Simulation summary

With DFT (r2SCAN), we obtain for Zn/W co-substituted wurtzite GaN with cation-site fractions of 6.25% Zn and 2.08% W (stress-free, one quasi-random Ga44Zn3WN48 cell) (remark: not checked against measurements) a c-axis longitudinal speed of sound under open-circuit conditions of 7.76 km s⁻¹. With PBE0-D3(BJ)//ωB97X-D3(BJ), we obtain for the gas-phase dissociative ionization e⁻ + Ir(EtCp)(C2H4)2 → Ir(C2H4)2 + EtCp⁺ + 2 e⁻ (remark: not checked against measurements; a ground state's spin is unsure) a thermochemical threshold Eth(0 K) of 11.60 eV. Calculations on the gas-phase dissociative electron attachment e⁻ + AlCl(OEt) → Al(OEt) + Cl⁻ with CCSD(T)//ωB97X-D3(BJ) (remark: not checked against measurements) yield a thermochemical threshold Eth(0 K) of -0.58 eV. With r2SCAN+rVV10, we obtain for one NO molecule in a-Si:H with 10 at.% H (H12Si108 model) (at one cell's lowest site, centred 2.33 Å from the nearest atom of the undisturbed glass, closest contact N to H 2.24 Å) (remark: not checked against measurements; a learned potential made the glass; the search can miss sites where the gas takes an electron or reacts; for the intact gas, which may also react with the glass) an incorporation energy relative to the isolated gas species (negative if bound) of -0.21 eV and a ZPE correction to the solution energy of 0.03 eV. Calculations on Hf0.5Zr0.5O2 in space group Pca2₁ (No. 29) ((111) film at +3% biaxial strain, one quasi-random Hf16Zr16O64 cell, uniform polarization reversal through the tetragonal structure) with HSE06 on r2SCAN+rVV10 geometries (remark: the tetragonal structure is no minimum here, so the path may pass by others) yield a calculated VBM–CBM gap (at the transition state) of 5.8 eV. With RPBE//r2SCAN+rVV10, we obtain for the reaction BH3(g) → BH2* + H* (dissociative adsorption) at two bonded surface atoms (bare Si and bare Si) on Si(110) surface with its remaining dangling bonds terminated by H (1.25 nm² cell) (remark: not checked against measurements) a ΔE_rxn from the separated reactants to the product of -1.67 eV. With PBE0-D3(BJ)/SMD//B3LYP-D4, we obtain for the reaction HF + SiF2(OH)(SiH3) → SiF3(OH) + SiH4 in aqueous solution (undissociated molecules at 1 mol/L in pure water, no explicit solvent) (remark: checked against only a few measurements; the continuum hydrates HF too weakly) a reaction Gibbs energy ΔrG at 25 °C of -125.5 kJ/mol. Calculations on Al on Ir's site in IrAl (Pm-3m) with LAK + defect scattering theory (remark: not checked against measurements; spin-orbit coupling would change it) yield a Δρ0/c in the dilute limit of 9.72 μΩ cm per at.%. With r2SCAN-D4//ωB97X-D3(BJ), we obtain for the gas-phase ion-pair formation e⁻ + SiHFI → SiFI⁺ + H⁻ + e⁻ (remark: not checked against measurements) a thermochemical threshold Eth(0 K) of 10.68 eV. Calculations on the complexation equilibrium [Mg(H2O)6]²⁺ + Cl⁻ ⇌ [MgCl(H2O)5]⁺ + H2O in water with LC-ωPBE-D3(BJ)/SMD//B3LYP-D4 with no outer waters (remark: the same calculation in ωB97M-V/SMD missed its lab check; the method's mean absolute error on like measurements is 8.8 log units) yield a log10 of the complex formation constant at 25 °C of 5.3. Calculations on F adsorbed on a freestanding WS2 monolayer (coverage 0.72 per nm²) with ωB97M-V//r2SCAN+rVV10 (remark: not checked against measurements) yield an adsorbate binding energy Eb (more negative = stronger binding) of -0.91 eV and an adsorption energy using one-half the total energy of free F2 as the zero of -0.09 eV. Calculations on Si-doped polar orthorhombic (Pca2_1) ZrO2 with Si on 6.25% of the cation sites and uncompensated vacancies on 1.56% of the O sites (stress-free, one quasi-random Zr30Si2O63 cell, uniform polarization reversal with oxygen crossing the cation planes, through Pbcm) with DFT (LDA) (remark: the same calculation in r2SCAN+rVV10 missed its lab check; real films switch at far lower fields) yield an Ec,int from the path's maximum slope, forward direction of 25.7 MV/cm and a backward intrinsic coercive field (maximum-slope estimate from the switching path) of 22.0 MV/cm. Calculations on a threefold-coordinated Si atom with one dangling bond and three O neighbours, near the interface between SiO2 and Si(110) (4.3 Å into the amorphous SiO2 from interface 2, total charge 0, reaction: Si• + H2 → Si-H + H) with r2SCAN+rVV10 (remark: one path at one site in one model; the reactants have a lower arrangement; the same calculation in HSE06 missed its lab check) yield an energy change from the isolated neutral dangling bond and gaseous H2 to the initial state of 0.22 eV. With r2SCAN+rVV10, we obtain for a superlattice of alternating (001) layers of anatase TiO2 and HfO2 (3 and 1 cation planes in turn, stress-free, space group C2) (remark: not checked against measurements; its symmetry isn't settled) a mean bond distance around Ti of 1.955 Å, a minimum bond length around Ti of 1.886 Å, an effective coordination number of Ti of 5.9, a maximum atomic displacement of Ti relative to its ideal position of 0.15 Å, a mean bond distance around Hf of 2.040 Å and a minimum bond length around Hf of 2.002 Å. Calculations on the wet-etch step in which HF in water breaks the Si-Ge bond of the SiGe cluster model Si(GeH3)3-GeH3 (3 further explicit waters, etchant at 1 mol/L, associative path) with ωB97M-V/C-PCM//B3LYP-D4 (remark: this method missed its lab check; the change with temperature is unreliable; rough, as its top isn't a saddle; ωB97M-V's barriers for Ge and SiGe are far above those from measured etch rates) yield a per-bond log10 TST rate (rate in s⁻¹) for 1 M etchant at T = 80 °C of -9.8. Calculations on the gas-phase ion-pair formation e⁻ + Y(MeCp) → Y⁺ + MeCp⁻ + e⁻ with CCSD(T)//ωB97X-D3(BJ) (remark: not checked against measurements; a ground state's spin is unsure) yield a thermochemical threshold Eth(0 K) of 8.66 eV.